MACE-MPA-0 (machine-learned potential) predicts that CGeSn6 (R3m) has an isotropic shear modulus μ (Hill approximation) of 11.06 GPa, an E_VRH of 30.78 GPa, an elastic stiffness coefficient c11 of 57.14 GPa, an elastic stiffness coefficient c12 of 38.00 GPa, an elastic stiffness coefficient c13 of 40.12 GPa and an elastic stiffness coefficient c33 of 83.57 GPa. r²SCAN gives Ti6Ga2O (Fm-3m) an E_form of -0.96 eV/atom. r²SCAN gives BiGaIn4P4 (R3m) (-1% (0001) biaxial strain) a density of states N(E) averaged over approximately EF ± 0.2 eV of 0.120 states/eV per atom, a strain energy of 2.093 meV per atom and a mean in-plane normal stress in the tension-positive convention of -1.150 GPa. optPBE-vdW gives Al4InN2P3 (R3m) an E_form of -0.60 eV/atom. PET-OMat-S (machine-learned potential) predicts that Co2HfZn2Zr (Amm2) has an E_form of -0.37 eV/atom. GGA-PBEsol predicts that La3Mg3NiPd2 (P-62m) has an E_form of -0.49 eV/atom. HSE predicts that Zr3NbMg2C2 (P-3m1) (P3m1 order with 0% unlike pairs) has a density of states N(E) averaged over approximately EF ± 0.4 eV of 0.506 states/eV per atom. GGA-PBEsol gives Ag8Ni (I4/mmm) a bulk modulus B0 of 127 GPa. HSE predicts that HfMo2Si4Zr3 (Amm2) (+2% (001) biaxial strain) has a volume of 17.3 Å³ per atom. r²SCAN gives PdV5 (C2/m) (-1.5% (001) biaxial strain) a longest Pd–neighbour distance in the first coordination sphere of 2.999 angstrom and a (001) out-of-plane strain of 1.448 %. r²SCAN predicts that BAl2Sb2As (P3m1) has a mass per unit volume of 4.374 g/cm³, an average nearest-neighbor distance of 2.440 angstrom, an a of 4.059 angstrom, a cell length c of 20.40 angstrom and a d_avg (Sb site to first-shell neighbours) of 2.536 angstrom. GGA-PBEsol predicts that Cu5FeV2 (P-4m2) has a magnetic moment per atom of 0.09 μB/atom.